Computed values

LaPt2Si2 (I4/mmm, No. 139)
functional: GGA-PBE
DOS within ~0.2 eV of EF: 0.597 states/eV per atom

Ga2PSb (R-3m, No. 166)
functional: GGA-PBE
DOS within ~0.2 eV of EF: 0.444 states/eV per atom
mean Fermi speed: 9.122 10⁵ m/s